r²SCAN+rVV10 gives Pt2Te3 (R-3m, no. 166) a lowest formation energy of an AB + BA antisite defect pair of 2.46 eV. r²SCAN+rVV10 predicts that BiTeSe (C2/m, no. 12) has a lowest formation energy of an AB + BA antisite defect pair of 1.34 eV.